Calculated properties

ZrO2(-111) (monoclinic, hydroxylated, bridging OH at 4.5 nm⁻²), Zr atom (in C6H18N3Zr; bonded to 3 N, and to 2 O of the surface) of the adsorbed product of the step O-H* + Zr(NMe2)4 → O-Zr(NMe2)3* + HNMe2, at a coverage of 0.75/nm² | r2SCAN on r2SCAN+rVV10 geometries (remark: the product may have lower forms) | Bader charge of Zr (ground state): 2.43 e | Bader charge of Zr (with the core hole, counting its charge): 2.38 e | adsorbate's gain of Bader electrons with the core hole (which overstates the charge transfer): 0.41
HfZrO4 (space group Pc), C on O's site next to N on O's site, polar orthorhombic phase, Hf and Zr in alternate (001) planes, charge +1, on the O site with 2 Hf at 2.12 to 2.24 Å and 2 Zr at 2.15 to 2.26 Å and the O site with 2 Hf at 2.13 to 2.25 Å and 2 Zr at 2.13 to 2.26 Å | r2SCAN | Bader charge of Zr (mean over 2 atoms 2.1 Å from the defect's centre): 2.50 e | Bader charge of O (one atom 2.6 Å from the defect's centre): -1.32 e | Bader charge of O (mean over 2 atoms 2.8 Å from the defect's centre): -1.31 e | Bader charge of O (one atom 2.9 Å from the defect's centre): -1.35 e | Bader charge of Hf (one atom 3.0 Å from the defect's centre): 2.67 e | Bader charge of O (one atom 3.0 Å from the defect's centre): -1.32 e